DFT results

compound & system & theory & remark & core-level Al 2p3/2 binding-energy shift (relative to the substrate's own line) [eV] \\
\hline
clean (0001)-oriented α-Al$_{2}$O$_{3}$ surface & surface Al atom (bonded to 3 O, and to F of the adsorbate; 0.2 Å above the adsorbate-free surface's top heavy atom; one of 2 alike) beside intact adsorbed hexafluoroacetylacetone (enol), at a coverage of 0.73/nm² & PBEsol ΔSCF on r2SCAN+rVV10 geometries & its lab check passed, but had no case like this; at best metastable, as a reacted form is lower; a bond of the surface opens & 0.40 \\